Calculated properties

PBEsol predicts that the (100) surface of Y3Sc2InN6 (C2/m) (10.0 Å film) has a VBM depth below vacuum of 3.21 eV.
HSE06 gives a neutral missing Zr atom (site 2 of 5) in Zr5Hf2C3N4 (No. 8) (42-atom cell) a density of states within about 0.4 eV of the Fermi energy of 0.192 states/eV per atom.
r2SCAN gives Co substituting for In (site 1 of 2) in InSb-IV (No. 63) (1 in 12) (remark: doubtful: it includes the strain energy of another functional's geometry) a substitutional energy of 1.69 eV.
HSE06 predicts that a neutral Ga interstitial in Ga3Sc7N2 (No. 65) (24-atom cell) has a density of states within about 0.4 eV of the Fermi energy of 0.357 states/eV per atom.
optPBE-vdW predicts that a (11-20)-oriented surface of In2AgSr (No. 166) (7.0 Å film) has a density of states within about 0.2 eV of the Fermi energy of 0.680 states/eV per atom.
r2SCAN+rVV10 gives a (010)-oriented surface of NiPd5GeSi2 (No. 38) (5.6 Å film) a vacuum work function of 4.75 eV.
MACE-MPA-0 (machine-learned potential) gives Ga3B2NP4 (No. 160) a VRH shear modulus G of 42.78 GPa, an isotropic Young's modulus in the Voigt–Reuss–Hill (VRH) scheme of 109.5 GPa, an elastic stiffness coefficient c11 of 131.8 GPa, an elastic stiffness coefficient c12 of 41.93 GPa, an elastic stiffness coefficient c13 of 56.84 GPa and an elastic stiffness coefficient c33 of 187.2 GPa.
r2SCAN predicts that Al substituting for Ge in GeHfO3 (No. 160) (1 in 7) has an a-axis length of 5.777 angstrom, a unit-cell parameter c of 7.298 angstrom, a ⟨d⟩ from the doped site to its 3 NNs of 1.838 angstrom and a relative change in volume per atom of -0.044 %.
BEEF-vdW predicts that Mg3Sc4Ru (P4/mmm) has a density of states within about 0.2 eV of the Fermi energy of 0.781 states/eV per atom.
HSE12s gives the (100) surface of ZrTaCoSi2 (I-4m2) (7.5 Å film) a calculated VBM–CBM gap of 0.00 eV.
r2SCAN predicts that a (110)-oriented surface of CoMnNbHf (No. 216) (8.7 Å film) has a net magnetization of 0.65 μ_B/atom.
HSE06 gives Si substituting for Al (site 2 of 3) in Al3GaInN5 (No. 8) (1 in 9) (remark: doubtful: it includes the strain energy of another functional's geometry) a substitutional energy of 2.16 eV.